First-principles data

r2SCAN meta-GGA predicts that Lu5Sn3 in P63/mcm has a mass density of 9.78 g/cm3, an energy relative to competing phases of -101 meV per atom, a cohesion energy of 4.67 eV atom⁻¹ and a DOS(EF) of 0.50 per eV per atom.

r2SCAN+rVV10 gives RbCuBr3 in Pm-3m a mass density of 4.86 g/cm3, an energy relative to competing phases of 10 meV per atom, a cohesion energy of 2.94 eV atom⁻¹ and a DOS(EF) of 0.31 per eV per atom.

PBEsol against the same structure predicts that LiFeSi2O6 in P21 (compare: structure) has a PBEsol energy relative to the lower-energy structure in its trial report of 70 meV per atom.

r2SCANh gives LiBO2 in P21 a magnetic moment of 0.00 μ_B/atom.

HSE06 hybrid DFT predicts that CaWO4 in I41/amd has a calculated band gap Eg of 6.03 eV.

r2SCAN+rVV10 predicts that Ge3O4F4 in Pm has an E_form of -2.17 eV atom⁻¹.

DFT (PBE) gives Sr6Sn2NF in Fm-3m an E_form of -1.16 eV atom⁻¹.

r2SCAN meta-GGA predicts that Gd2LuSi2H4 in Cmmm has a modulus of rigidity (G) of 64.1 GPa and an elastic modulus of 154 GPa.